DFT results

TiVSi4 (Amm2) by LAK (remark: doubtful: it includes the strain energy of another functional's geometry) → formation energy per atom -0.30 eV atom⁻¹
HfNbN2 (Cm) by r2SCAN → formation energy per atom -1.61 eV atom⁻¹